{"formula": "AgSb2Se4", "sg": "No. 12", "xc": "r2SCAN+rVV10", "closest Ag–Se contact distance [Å]": 2.73, "closest Sb–Se contact distance [Å]": 2.76}
{"formula": "SmPt4In", "sg": "No. 216", "xc": "r2SCAN", "minimum Pt–Pt interatomic distance [Å]": 2.68, "closest Pt–In contact distance [Å]": 3.16, "closest Sm–Pt contact distance [Å]": 3.16}
{"formula": "Y2Ag3Cd3", "sg": "R3m", "xc": "r2SCAN", "closest Ag–Cd contact distance [Å]": 2.96, "closest Y–Ag contact distance [Å]": 2.99, "minimum Cd–Cd interatomic distance [Å]": 3.03}
{"formula": "Sr2BeO3", "sg": "No. 64", "xc": "r2SCAN", "closest Be–O contact distance [Å]": 1.63, "closest Sr–O contact distance [Å]": 2.48}
{"formula": "NiCo2Se4", "sg": "No. 227", "xc": "r2SCAN", "closest Ni–Se contact distance [Å]": 2.28, "closest Co–Se contact distance [Å]": 2.37}
{"formula": "CaMg2Pd3", "sg": "No. 123", "xc": "r2SCAN", "closest Mg–Pd contact distance [Å]": 2.73, "closest Ca–Pd contact distance [Å]": 3.02}
{"formula": "TiNbCo", "sg": "No. 63", "xc": "r2SCAN", "closest Ti–Co contact distance [Å]": 2.63, "closest Nb–Co contact distance [Å]": 2.65}
{"formula": "BaNbRhAs2", "sg": "No. 119", "xc": "r2SCAN", "closest Nb–As contact distance [Å]": 2.55, "closest Rh–As contact distance [Å]": 2.55, "closest Ba–As contact distance [Å]": 3.45}